## BaAlInPo4 (P4222)
SOGGA results
remark: doubtful: the gap is so narrow that the bands may be inverted
hole mass (harmonic mean over directions): 0.154 m_e

## In2Si2O7 (Fd-3m), +1% biaxial strain in the (001) plane
r2SCAN results
remark: doubtful
hole mass (harmonic mean over directions): 1.615 m_e

## In2BAl2N5 (I-4m2)
PBEsol results
remark: doubtful
hole mass (harmonic mean over directions): 0.430 m_e

## rock-salt BaO
LDA results
hole mass (harmonic mean over directions): 0.931 m_e

## C2H4As4 (Cc)
r2SCAN+D3(BJ) results
remark: doubtful
hole mass (harmonic mean over directions): 1.065 m_e

## FeN3O3Br (P63mc)
rVV10 results
remark: doubtful
hole mass (harmonic mean over directions): 3.829 m_e

## Ba2MgSO6 (Fm-3m)
mBJ results
remark: doubtful
hole mass (harmonic mean over directions): 1.998 m_e

## InScZnO4 (R3m)
r2SCAN results
remark: doubtful
hole mass (harmonic mean over directions): 1.933 m_e